Computed values

Q: What does vdW-DF give for NiCu₃ (Cmme)?
A: The ΔE_f is 0.03 eV atom⁻¹.

Q: What does r²SCAN give for ordered Hf₀.₂₅Zr₀.₇₅SiSe (I4mm)?
A: The computed bandgap is 0.00 eV.